Simulation summary

1. β-ZrF4(100) with one added ZrF4 unit, reaction ZrH* + F* + H2(g) → ZrH2* + HF(g) at the added Zr atom (originally bonded to 6 F), 1.54 nm² cell: rev-vdW-DF2//r2SCAN+rVV10 (remark: not checked against measurements) reaction energy of the ligand's uptake 1.85 eV
2. amorphous GaF3, reaction Ga(Me2amd)2* + F* + H(Me2amd)(g) → Ga(Me2amd)3* + HF(g) (Me2amd = N,N'-dimethylacetamidinate) at a top Ga atom (originally bonded to 5 F), 1.39 nm² cell: HSE06-D3(BJ)//r2SCAN+rVV10 (remark: not checked against measurements; a state may be metastable; crowded by its periodic images; one site of one small amorphous model) reaction energy of the ligand's uptake 0.26 eV
3. amorphous HfOF2 model, reaction Hf* + F* + HI(g) → HfI* + HF(g) at a top Hf atom (originally bonded to 6 F), 1.39 nm² slab cell: RPBE//r2SCAN+rVV10 (remark: not checked against measurements; one site of one small amorphous model) reaction energy of the ligand's uptake 0.49 eV
4. fluorinated monoclinic HfO2(-111), with 18.3 F per nm², reaction Hf(NMe2)* + F* + Ga(NMe2)3(g) → Hf(NMe2)2* + GaF(NMe2)2(g) at a top Hf atom (originally bonded to 6 F; already out on the surface, 6.3 Å from its lattice site), in a rebuilt form of the surface, 1.31 nm² cell: r2SCAN+rVV10 (remark: not checked against measurements; includes a rearrangement of the surface; the surface has many rebuilt forms, and lower ones may exist; the surface is metastable, as it has a lower form) reaction energy of the ligand's uptake 0.27 eV